Simulation summary

Tin incorporated on the carbon sublattice (SnC) in 3C-silicon carbide (space group #216) (charge +3, 3 unpaired electrons, no free-carrier scattering, 1e20 defects/cm³) was studied in HSE06 (partly with r²SCAN force constants) + T-matrix and Boltzmann transport (remark: the same calculation in r2SCAN missed its lab check on dopants that give free carriers; the defect's scattering is probably a little low; leaves out scattering by the defect's spin or reorientation; from a small supercell, whose images affect the defect strongly), where its average rate of phonon scattering by defects at 2 THz from bond-stiffness changes alone equals 0.33 ns⁻¹, its average rate of phonon scattering by defects at 3 THz from bond-stiffness changes alone equals 1.7 ns⁻¹, its average rate of phonon scattering by defects at 4 THz from bond-stiffness changes alone equals 6.7 ns⁻¹, its average rate of phonon scattering by defects at 6 THz from bond-stiffness changes alone equals 260 ns⁻¹, its average rate of phonon scattering by defects at 8 THz from bond-stiffness changes alone equals 180 ns⁻¹ and its average rate of phonon scattering by defects at 12 THz from bond-stiffness changes alone equals 130 ns⁻¹.